DFT results

crystal, space group, functional, fully spin-polarised energy range at the top of the valence band [eV], opposite-spin conduction band edge above the CBM [eV]
C30H32N6NiO4P2S4, P-1, r2SCAN+rVV10, 0.60, 0.00
C20H22Cl2CuN2O2, P-1, r2SCAN+rVV10, 0.08, 0.55
AuF6Fe, R-3, r2SCAN+U, 0.88, 1.41
O13V7, P1, r2SCAN+U, 1.93, 0.89
FeGeK2Te4, I-42m, r2SCAN+rVV10, 0.32, 0.25
Cl12Li4Mn3Tl, P1, r2SCAN+U+rVV10, 0.01, 2.75
F6PuZr, R-3m, r2SCAN+U, 7.47, 0.30
apatite-type Ba5FMn3O12, -, r2SCAN+U, 0.03, 0.06
F8Na2Ni3, C2/m, r2SCAN+U, 0.05, 0.31
Ni(NO3)2·4H2O, P-1, r2SCAN+U+rVV10, 0.30, 0.00
Ag5F8Zn, I-4, r2SCAN meta-GGA, 0.27, 0.71
Sr2InNpS6, P21/c, r2SCAN+rVV10, 0.59, 1.06
Co3O16P4, P2_1/c, r2SCAN+U, 0.01, 0.75
Cl8PuSn2Tl, P-1, r2SCAN+U, 0.44, 1.37
AlCr5Se8, F-43m, r2SCAN meta-GGA, 1.03, 0.11
Cl6CsMoTl2, P2_1/c, r2SCAN+U+rVV10, 0.65, 0.26